DFT results

## NaIrTe2 (P63/mmc), +0.75% biaxial strain in the (0001) plane
PBE0 results
computed E$_{g}$ (direct): 1.873 eV
strain energy: 1.262 meV/atom
average in-plane normal stress (+ tensile, − compressive): 1.040 GPa

## InCd$_{2}$AgS$_{4}$ (I$\bar{4}$2m, tetragonal)
GW (G₀W₀@HSE06) results
computed bandgap energy: 2.0 eV

## ordered BeZn$_{0.5}$Hg$_{0.5}$S$_{2}$ (P$\bar{4}$2m, tetragonal), -0.5% biaxial strain in the (001) plane
HSE results
remark: without LO-TO splitting
maximum zone-center phonon frequency (no LO-TO splitting): 551 cm-1

## Al$_{2}$GaN$_{3}$ (P$\bar{3}$m1, trigonal), +3.6% shear strain between [0001] and [1-100]
GGA-PBEsol results
lowest q = 0 optical phonon frequency ν$_{opt}$ (minus sign if imaginary): 152.0 cm-1
mean κ$_{lat}$ (T = 300 K): 18.66 W/mK
κ$_{ph}$(300 K) perpendicular to the c axis: 20.30 W/mK
c-axis lattice thermal conductivity at 300 K: 15.39 W/mK
direction-averaged lattice contribution to the thermal conductivity at 300 K with every element isotopically pure: 18.78 W/mK

## KYIn2Cl6 (R3)
GGA-PBEsol results
elastic constant C$_{33}$: 12.11 GPa
elastic constant C$_{44}$: 5.88 GPa
ν$_{VRH}$: 0.384
polycrystalline longitudinal sound velocity: 2.554 km/s
isotropic aggregate V$_{S}$: 1.108 km/s
Debye temperature derived from elastic moduli: 117.3 K

## ordered Hf$_{0.25}$Zr$_{0.5}$Ti$_{0.25}$O$_{2}$ (I$\bar{4}$2m, tetragonal), +1% biaxial strain in the (001) plane
HSE results
a: 5.071 Å
c lattice constant: 10.35 Å
ρ$_{calc}$: 6.696 g/cm3
⟨d$_{NN}$⟩: 1.981 Å
shortest Hf–neighbor distance in the first coordination shell: 2.194 Å
longest Hf bond length in the first coordination shell: 2.207 Å

## TaScMg (I4mm, tetragonal)
TM results
DOS within ~0.2 eV of E$_{F}$: 0.535 states/eV per atom
average Fermi velocity: 2.439 10⁵ m/s
isotropically averaged Drude plasma energy: 2.568 eV
ω$_{p}$ (basal plane): 2.888 eV
intraband plasma energy for polarisation parallel to the c axis: 1.762 eV
direction-averaged resistivity scaling figure of merit (ρ$_{0λ}$): 24.44 10⁻¹⁶ Ω m²

## LaPt2Al (R-3m)
GGA-PBEsol results
direction-averaged resistivity scaling figure of merit (ρ$_{0λ}$): 13.53 10⁻¹⁶ Ω m²
resistivity–mean free path product in the basal plane: 12.28 10⁻¹⁶ Ω m²
out-of-plane (c-axis) ρλ product: 16.99 10⁻¹⁶ Ω m²
ν$_{VRH}$: 0.347
polycrystalline longitudinal sound velocity: 3.776 km/s
isotropic aggregate V$_{S}$: 1.826 km/s

## ordered Si$_{0.5}$Sn$_{0.25}$Ge$_{0.25}$ (Cc, monoclinic), +1% uniaxial strain along [001]
GGA-PBEsol results
remark: without LO-TO splitting
maximum zone-center phonon frequency (no LO-TO splitting): 473 cm-1

## LaSc2Cu (P4mm)
SevenNet-l3i5 (machine-learned potential) results
elastic constant C$_{44}$: 19.67 GPa
ν$_{VRH}$: 0.327
polycrystalline longitudinal sound velocity: 3.748 km/s
isotropic aggregate V$_{S}$: 1.902 km/s
Debye temperature derived from elastic moduli: 218.7 K

## LiBiS2 (R-3m)
GW (G₀W₀@PBE) results
computed E$_{g}$ (direct): 1.980 eV

## ordered Cs$_{0.5}$Rb$_{0.5}$Sr$_{0.5}$Ca$_{0.5}$As (Pmm2, orthorhombic)
r²SCAN results
volume per atom: 38 Å³/atom